DFT results

We ran hybrid DFT (HSE06) on La on Al's site in Ga7AlAs8 (space group F-43m) (an ordered alloy, with the pure elements as reservoirs) (remark: a hybrid suits this metal reservoir poorly; not checked against measurements) and found that its formation energy with Fermi level in mid gap is 0.67 eV, its most stable charge with Fermi level in mid gap is 0.00 e and its formation energy with Fermi level at valence band top (charge 0) is 0.67 eV.
We ran r2SCAN with HSE06 band edges on a Li atom occupying a La lattice site (LiLa) in hexagonal La2O3 (Δμi = 0 for all elements, relative to the elemental phases) (remark: not checked against measurements) and found that its formation energy with Fermi level in mid gap is 5.08 eV and its most stable charge with Fermi level in mid gap is -2 e.
When a Re atom occupying a B lattice site (ReB) in zinc-blende BP (space group #216) (Δμi = 0 for all elements, relative to the elemental phases) is calculated with hybrid DFT (HSE06) (remark: a hybrid suits this metal reservoir poorly; not checked against measurements), the formation energy with Fermi level in mid gap is 4.17 eV, the most stable charge with Fermi level in mid gap is 0.00 e, the formation energy with Fermi level at valence band top (charge +1) is 4.14 eV and the formation energy with Fermi level at valence band top (charge 0) is 4.17 eV.
When the Ar interstitial (Ar(i)) in clausthalite (PbSe) (Δμi = 0 for all elements, relative to the elemental phases) is calculated with rev-vdW-DF2 with HSE06 band edges (remark: a lower state may be missing; not checked against measurements), the formation energy with Fermi level in mid gap is 3.15 eV and the most stable charge with Fermi level in mid gap is 0.00 e.
When a C atom occupying an Al lattice site (CAl) in Al2SbAs (space group #115) (ordered alloy, chemical potentials referenced to the elemental phases) is calculated with r2SCAN+rVV10 with HSE06 band edges (remark: not checked against measurements), the formation energy with Fermi level in mid gap is 4.92 eV and the most stable charge with Fermi level in mid gap is 1 e.
We ran hybrid DFT (HSE06) on a Mg atom occupying a Sn lattice site (MgSn) in Zn2SnO4 (space group #91) (Δμi = 0 for all elements, relative to the elemental phases) (remark: not checked against measurements) and found that its formation energy with Fermi level in mid gap is 1.34 eV, its most stable charge with Fermi level in mid gap is -2 e, its formation energy with Fermi level at valence band top (charge +2) is 0.23 eV, its formation energy with Fermi level at valence band top (charge +1) is 0.38 eV, its formation energy with Fermi level at valence band top (charge 0) is 1.46 eV and its formation energy with Fermi level at valence band top (charge -2) is 4.65 eV.
When a vanadium atom occupying an Y lattice site in rhombohedral YOF (Δμi = 0 for all elements, relative to the elemental phases) is calculated with rev-vdW-DF2 with HSE06 band edges (remark: not checked against measurements), the formation energy with Fermi level in mid gap is 4.89 eV and the most stable charge with Fermi level in mid gap is 1 e.
We ran r2SCAN with HSE06 band edges on a Re atom occupying a Ga lattice site (ReGa) in GaAl3P4 (space group #215) (chemically ordered alloy, growth conditions giving the lowest formation energy, Δμ(Re) = -0.13 eV, Δμ(Ga) = -0.39 eV with respect to elemental Re and Ga) (remark: not checked against measurements) and found that its formation energy with Fermi level in mid gap is 2.83 eV.
We ran rev-vdW-DF2 with HSE06 band edges on Mn on In's site in InAlP2 (space group P-4m2) (with the pure elements as reservoirs) (remark: not checked against measurements) and found that its formation energy with Fermi level in mid gap is 0.55 eV and its most stable charge with Fermi level in mid gap is -1 e.
When the Ru interstitial (Ru(i)) in Ge4Se3S (space group #2) (ordered alloy, chemical potentials referenced to the elemental phases) is calculated with hybrid DFT (HSE06) (remark: a lower state may be missing; a hybrid suits this metal reservoir poorly; not checked against measurements), the formation energy with Fermi level in mid gap is 0.78 eV, the most stable charge with Fermi level in mid gap is 0.00 e, the formation energy with Fermi level at valence band top (charge +2) is -0.47 eV, the formation energy with Fermi level at valence band top (charge +1) is 0.13 eV, the formation energy with Fermi level at valence band top (charge 0) is 0.78 eV and the formation energy with Fermi level at valence band top (charge -1) is 1.61 eV.
We ran r2SCAN with HSE06 band edges on the N interstitial (N(i)) in MgZnO2 (space group #26) (ordered alloy, chemical potentials referenced to the elemental phases) (remark: a lower state may be missing; not checked against measurements) and found that its formation energy with Fermi level in mid gap is 3.75 eV and its most stable charge with Fermi level in mid gap is 1 e.
We ran hybrid DFT (HSE06) on O on Te's site in rhombohedral Bi2Te3 (space group R-3m) (on the 6c site with 3 Bi + 2 Te neighbours at a mean 3.36 Å, with the pure elements as reservoirs) (remark: not checked against measurements) and found that its formation energy with Fermi level in mid gap is -0.31 eV, its most stable charge with Fermi level in mid gap is 0.00 e, its formation energy with Fermi level at valence band top (charge +2) is -0.31 eV and its formation energy with Fermi level at valence band top (charge 0) is -0.31 eV.
We ran r2SCAN with HSE06 band edges on interstitial Mn in rutile GeO2 (space group P42/mnm) (with the pure elements as reservoirs) (remark: a lower state may be missing; an unsure finite-size correction; not checked against measurements) and found that its formation energy with Fermi level in mid gap is 0.85 eV and its most stable charge with Fermi level in mid gap is 3 e.
When interstitial Ta in Zn4SeS3 (space group P-43m) (an ordered alloy, with the pure elements as reservoirs) is calculated with r2SCAN with HSE06 band edges (remark: a lower state may be missing; not checked against measurements), the formation energy with Fermi level in mid gap is 3.83 eV and the most stable charge with Fermi level in mid gap is 2 e.
When an Au atom occupying a Cd lattice site (AuCd) in wurtzite CdSe (space group #186) (Δμi = 0 for all elements, relative to the elemental phases) is calculated with r2SCAN+rVV10 with HSE06 band edges + a polaron self-interaction correction (remark: not checked against measurements), the formation energy with Fermi level in mid gap is 2.51 eV and the most stable charge with Fermi level in mid gap is 0.00 e.
We ran rev-vdW-DF2 with HSE06 band edges on an I atom occupying a Se lattice site (ISe) in α-GeSe (Δμi = 0 for all elements, relative to the elemental phases) (remark: not checked against measurements) and found that its formation energy with Fermi level in mid gap is 0.69 eV and its most stable charge with Fermi level in mid gap is 1 e.